r2SCAN+U gives Sr2FeWO6 (strontium iron tungsten oxide) in P2_1/c a reaction energy for O2 evolution of 6.56 eV per molecule and a weight fraction released as O2 in the first step of 3.1 %.

HSE gives Ba5Ta4O15 (barium tantalum oxide) in P-3m1 a reaction energy for O2 evolution of 9.35 eV per molecule and a weight fraction released as O2 in the first step of 3.6 %.

r2SCAN+U gives SrCaFe(PO4)2 in P-1 (remark: the crystal is unstable) a reaction energy for O2 evolution of 5.94 eV per molecule.

r²SCAN predicts that SnP2O7 in R-3 (remark: the crystal is unstable) has a reaction energy for O2 evolution of 6.28 eV per molecule.

HSE gives Ba3Re2O9 in C2 (remark: the crystal is unstable) a reaction energy for O2 evolution of 4.12 eV per molecule.